Simulation summary

r2SCAN run on Sc2Ti2CBi2 (space group I4/mmm) finished: modulus of elasticity in shear = 45.0 GPa, elastic modulus = 113 GPa, transverse contraction ratio = 0.25, ρ = 7.35 g/cm³, bulk modulus of elasticity = 75.7 GPa, A^U = 0.80
r2SCAN run on La2Zn3InAl4 (space group P-4m2) finished: modulus of elasticity in shear = 51.3 GPa, elastic modulus = 125 GPa, transverse contraction ratio = 0.22, ρ = 5.57 g/cm³, bulk modulus of elasticity = 74.8 GPa, A^U = 0.31
r2SCAN run on MgAl8 (space group I4/mmm) finished: modulus of elasticity in shear = 43.0 GPa, elastic modulus = 110 GPa, transverse contraction ratio = 0.28, ρ = 2.68 g/cm³, bulk modulus of elasticity = 83.4 GPa, A^U = 0.09
r2SCAN run on YCuSi (space group P63/mmc) finished: modulus of elasticity in shear = 61.5 GPa, elastic modulus = 153 GPa, transverse contraction ratio = 0.25, ρ = 5.37 g/cm³, bulk modulus of elasticity = 97.5 GPa, A^U = 0.70
r2SCAN run on HfZrRh6 (space group P4/mmm) finished: modulus of elasticity in shear = 124 GPa, elastic modulus = 316 GPa, transverse contraction ratio = 0.28, ρ = 12.2 g/cm³, bulk modulus of elasticity = 235 GPa, A^U = 0.44
r²SCAN+rVV10 run on delta-GeS2 (space group I41/acd) finished: modulus of elasticity in shear = 12.8 GPa, elastic modulus = 31.0 GPa, transverse contraction ratio = 0.21, ρ = 3.16 g/cm³, bulk modulus of elasticity = 16.3 GPa, A^U = 3.1 [observed: GeS2 (amorphous): shear modulus 8.9 GPa, Young's modulus 20 GPa, bulk modulus 13.5 GPa; GeS2 (orthorhombic, Fdd2): density 2.94 g/cm³ (single crystal)]
r2SCAN run on Sr4ZnGa3 (space group Pmm2) finished: modulus of elasticity in shear = 15.6 GPa, elastic modulus = 40.0 GPa, transverse contraction ratio = 0.28, ρ = 4.16 g/cm³, bulk modulus of elasticity = 29.2 GPa, A^U = 1.4
r2SCAN run on MgRuF6 (space group R-3) finished: modulus of elasticity in shear = 29.9 GPa, elastic modulus = 66.6 GPa, transverse contraction ratio = 0.11, ρ = 3.97 g/cm³, bulk modulus of elasticity = 24.4 GPa, A^U = 3.0